First-principles data

Crystal, Space group, System, Functional, Result
barium antimonide Ba5Sb, P4/mmm, 121Sb Mössbauer spectrum, r2SCAN meta-GGA, isomeric shift of Sb referred to InSb 1.00 mm/s; Sb quadrupole interaction eQV_zz -4.15 mm/s; V_zz(Sb) 9.46 ×10²¹ V/m²; EFG asymmetry parameter η at the Sb site 0.00
Ni-Cu-Sn compound Ni2CuSn, Pmmn, -, r2SCAN meta-GGA, tin 5p occupation number per atom 3.2; mean energy of the filled tin 5p states measured from the Fermi level -4.41 eV
cesium gold vanadium telluride Cs2Au2VTe4, C222, -, r2SCAN+rVV10, V_zz(Cs) -4.20 ×10²¹ V/m²; EFG asymmetry parameter η at the Cs site 0.34; Cs quadrupolar coupling constant C_Q (absolute value) 0.348 MHz; highest Cs NQR frequency 0.074 MHz; V_zz(V) 1.62 ×10²¹ V/m²; EFG asymmetry parameter η at the V site 0.18
Zr-Pd-Cu compound Zr2Pd9Cu, P4/mmm, -, r2SCAN meta-GGA, ⟨ε_2^inter⟩ (800–2500 nm) 26
Ca3Cu2Zn2Si4, Immm, -, r2SCAN meta-GGA, reflectance at 450 nm 44 %; reflectance at 550 nm 47 %; reflectance at 633 nm 44 %; reflectance at 650 nm 43 %
La2SiC, P1, -, r2SCAN meta-GGA, worst-axis ρ_0λ 88.1 ×10⁻¹⁶ Ω m²
VWFe, P4/nmm, -, r2SCAN meta-GGA, ⟨q_Bader⟩(V) 0.80 e; ⟨q_Bader⟩(W) -0.43 e; ⟨q_Bader⟩(Fe) -0.36 e
Zr3RhPt2Zn3, P-62m, -, r2SCAN meta-GGA, CIELAB lightness 77; CIELAB a* 0.00; b* value -1; chroma in the CIE L*a*b* colour space 1
MgV4Rh5, P4/mmm, -, r2SCAN meta-GGA, unscreened free-electron (Drude) plasma energy 4.62 eV; lowest bare plasma energy over all polarisations 3.66 eV; lowest plasmon frequency 10.76 eV; quasi-static Q_LSPR (−ε_1/ε_2) at 633 nm 0.07; solar absorptivity of the opaque material 35 %; visible transmittance T_vis at a film thickness of 10 nm 12 %
RbIrCdIn2, P4/mmm, -, r2SCAN meta-GGA, reflectance at 450 nm 46 %; reflectance at 550 nm 42 %; reflectance at 633 nm 41 %; reflectance at 650 nm 41 %
Zr-Ta-Cr compound ZrTaCr, Imma, -, r2SCAN meta-GGA, unscreened free-electron (Drude) plasma energy 3.36 eV; lowest bare plasma energy over all polarisations 3.21 eV; lowest plasmon frequency 9.34 eV; quasi-static Q_LSPR (−ε_1/ε_2) at 633 nm 0.12; solar absorptivity of the opaque material 39 %; visible transmittance T_vis at a film thickness of 10 nm 17 %
PbSb4S7, P2_1/m, -, r2SCAN+rVV10, V/N 25 Å³/atom
Ti-Nb-Mn compound TiNb6Mn2, C2/m, -, r2SCAN meta-GGA, "normalized volume derivative of the magnetic moment, (V/M)(dM/dV) 1.95; hydrostatic bulk modulus 125 GPa"
Sr-Pt-Cu compound Sr6PtCu, P-31c, -, r2SCAN meta-GGA, shortest Sr–Pt distance 3.00 Å; shortest Sr–Cu distance 3.10 Å
Ru-Pt compound RuPt, P4/nmm, -, r2SCAN meta-GGA, "absorption cross section per particle volume (C_abs/V) for a small sphere immersed in water, 400 to 700 nm 7.0 μm²/μm³; absorption cross section per particle volume (C_abs/V) for a small sphere immersed in water, 700 to 1350 nm 1.6 μm²/μm³"
HfTiAs, P4/nmm, -, r2SCAN meta-GGA, unscreened free-electron (Drude) plasma energy 3.90 eV; lowest bare plasma energy over all polarisations 2.55 eV; lowest plasmon frequency 19.57 eV; solar absorptivity of the opaque material 45 %; visible transmittance T_vis at a film thickness of 10 nm 26 %; hyperbolic window width 0.00 eV
Sc-Pd compound Sc3Pd5, Cmmm, -, r2SCAN meta-GGA, g(E_F) 0.50 per eV per atom
Ca6Sb2ON, Fm-3m, -, r2SCAN meta-GGA, calculated band gap in the presence of spin-orbit coupling 0.00 eV
Zr-Co compound Zr2Co3, Fdd2, -, r2SCAN meta-GGA, V/N 15 Å³/atom
manganese neptunium bromide MnNpBr5, C2/c, -, r2SCAN+U, occupied Br 4p band center relative to the valence band maximum -2.49 eV
Sc-Fe-Rh-Ga compound Sc2FeRhGa4, Amm2, -, r2SCAN meta-GGA, gallium 4s occupation number per atom 1.1; mean energy of the filled gallium 4s states measured from the Fermi level -6.90 eV; gallium 4p occupation number per atom 2.4; mean energy of the filled gallium 4p states measured from the Fermi level -3.15 eV
potassium copper palladium fluoride K3Cu2PdF9, P4/mmm, -, r2SCAN+U, formation energy from the elements -2.3 eV per atom
MgMn2Si4O12, C2, -, r2SCAN+U, ⟨V_Bader⟩(Mg) 5.1 Å^3; ⟨V_Bader⟩(Mn) 7.8 Å^3; ⟨V_Bader⟩(Si) 2.8 Å^3; ⟨V_Bader⟩(O) 14.5 Å^3
tantalum tungsten sulfide Ta4WS8, P6_3/mmc, -, r2SCAN meta-GGA, ⟨q_Bader⟩(Ta) 1.63 e; ⟨q_Bader⟩(W) 1.53 e; ⟨q_Bader⟩(S) -1.01 e